Compound	Symmetry	System	Theory	Remark	γ_surf [J m⁻²]	expt.
orthorhombic SrCa(CO3)2	Pmc2_1, no. 26	(110) slab	r2SCAN	-	0.64	-
monoclinic Y2IrO6	P2_1/c, no. 14	(100) slab	r2SCAN	-	0.86	-
orthorhombic NdAu3In3	Pmmn, no. 59	(012) slab	r2SCAN	-	0.81	-
rhombohedral Cs3Au3As2	R-3m, no. 166	(0001) slab	r2SCAN	may be polar	0.32	-
TaReSi	Ima2	(101) surface	r2SCAN	-	2.26	-
rhombohedral ZnHfO3	R-3c, no. 167	(11-26) slab	r2SCAN	-	1.38	-
monoclinic P	C2/m, no. 12	(241) slab	r²SCAN+D4	-	0.14	-
monoclinic Pt2Bi3Sb	P2_1, no. 4	(100) slab	r²SCAN+rVV10	-	0.81	-
YCo3Ni2	P6/mmm	(30-31) surface	r2SCAN	-	2.05	-
half-Heusler ZrPtSn	-	(331) slab	r2SCAN	may be polar	1.94	-
Ti6PtIn	Fm-3m	(111) surface	r2SCAN	-	1.75	-
B2 MgO	-	(100) slab	r2SCAN	perhaps lowered by a distortion	4.12	MgO (phase not stated): surface energy = 1.2 J/m² ((100) face, 77 K)
orthorhombic Mn2FeAl	Imm2, no. 44	(100) slab	r2SCAN	-	1.85	-
tetragonal LiAlGeS4	I-4, no. 82	(211) slab	r2SCAN	may be polar	0.70	-
Heusler TmPd2Sn	-	(211) slab	r²SCAN+rVV10	-	1.57	-
Co3ZnN	Pm-3m	(211) surface	r2SCAN	-	2.03	-